N substituting for O (N_O) (site 2 of 6) in ordered Sn0.5Si0.5O2 in #3 (N doping level: 4.17%) was studied in PBE, where its net spin moment of the cell equals 1 μB. GeSb2SeTe3 in #160 was studied in rev-vdW-DF2 (remark: doubtful: the gap is so narrow that the bands may be inverted), where its mean electron mass equals 0.14 m_e.